DFT results

Formula, System, Method, Remark, Result
hydroxylated m-HfO2(-111) with 2.3 terminal and 2.3 bridging OH groups per nm², "band of the Hf-O stretch of OH bonded to Hf (mixed with the torsion of OH bonded to Hf; one mode per cell) at the reacting site before the step O-H* + SiMe3(NMe2) → O-SiMe3* + HNMe2, cell area 1.3 nm²", PBEsol, not checked against measurements, IIR per cell (E ⊥ surface) 31 km/mol
B_Si at the Σ3 (112)[1-10] STGB in fluorite-structured CoSi2, "replacing Si at the most open boundary site, coverage of one solute atom per 1.04 nm²", r²SCAN, not checked against measurements, impurity segregation energy with respect to a substitutional lattice site in bulk CoSi2 (negative if bound) -0.45 eV
Σ3 (111)[1-10] symmetric tilt grain boundary in rock-salt HfN, -, r²SCAN, -, "largest cavity radius, center to nearest nucleus 1.97 Å"
beta-silicon nitride, "bismuth atom occupying a silicon lattice site (Bi_Si), M_tot = 0 μ_B at q = +1, M_tot = 1 μ_B at q = 0", HSE06, "one charge is never the lowest (negative U); such barriers missed their lab check, and real ones can be far lower", "classical electron trapping barrier from configuration-coordinate potential energy curves, defect charge +1 before capture 2.23 eV; electron capture barrier from Marcus theory (initial charge state +1) 2.11 eV; height of the crossing point above the initial-state minimum in the configuration coordinate diagram, hole capture at q = 0 0.59 eV; activation barrier for capture of a hole at charge 0, Marcus model 0.47 eV"